{"compound": "antipolar orthorhombic (Pbca) Hf0.5Zr0.5O2 with Sr on 6.25% of the cation sites and compensating vacancies on 3.12% of the O sites", "system": "clamped to the polar phase's (111) plane at +2% biaxial strain, in its own lowest orientation, one quasi-random Hf15Zr15Sr2O62 cell", "method": "HSE06 on r2SCAN+rVV10 geometries", "remark": "not checked against measurements", "energy relative to the polar orthorhombic Pca2_1 film [meV per formula unit]": -11.2}
{"compound": "orthorhombic antipolar HfO2 (space group No. 61, Pbca) containing lanthanum on 6.25% of its cation sites and charge-balancing oxygen vacancies on 1.56% of its O sites", "system": "film constrained in plane to the (111) net of the polar phase, biaxially strained by +1%, own lowest-energy orientation, alloy modeled by one Hf30La2O63 SQS", "method": "HSE06 on r2SCAN+rVV10 geometries", "remark": "not checked against measurements", "energy relative to the polar orthorhombic Pca2_1 film [meV per formula unit]": -5.7}